Calculated properties

Ti9Nb (P-6m2), 20 GPa by r2SCAN meta-GGA => change in volume -12.19 %
D022 NbAl3, 1.5 GPa by DFT (PBE) => change in volume -1.146 %
GaAlNP (R3m), 5 GPa by DFT (PBE) => change in volume -4.451 %
ordered Si2.5Sn0.5C2 (R3m), 10 GPa by DFT (PBEsol) => change in volume -9.078 %
B6P (R-3m), 1.5 GPa by DFT (PBE) => change in volume -0.743 %
AlBN2 (P3m1), 1.5 GPa by PBE+D3(BJ) => change in volume -4.085 %
WS3 (P4/nmm), 4.5 GPa by PBE+D3(BJ) => change in volume -12.11 %
BaTiV2O8 (I-4m2), 3 GPa by DFT-LDA => change in volume -2.226 %
Nb5CN4 (P-6m2), 6 GPa by DFT (PBEsol) => change in volume -1.768 %
ordered InP0.5As0.5 (P-4m2), 2 GPa by DFT (PBE) => change in volume -3.506 %
WSTe (P-6m2), 1.5 GPa by PBE+D3(BJ) => change in volume -2.568 %
Pb5C4Ge (R3m), 0.5 GPa by DFT (PBEsol) => change in volume -0.640 %
ordered GaSe0.125S0.875 (P3m1), 2 GPa by PBE+D3(BJ) => change in volume -4.983 %
MgSnPbBr6 (P312), 6 GPa by DFT (PBEsol) => change in volume -12.69 %
AlGaCO (R3m), 5 GPa by DFT (PBEsol) => change in volume -3.792 %
CdHgAsCl (P3m1), 1 GPa by DFT (PBE) => change in volume -3.209 %